Simulation summary

[DFT (r2SCAN)] Mn3Pd (Pm-3n): shear modulus = 59 GPa, elastic modulus (E) = 149 GPa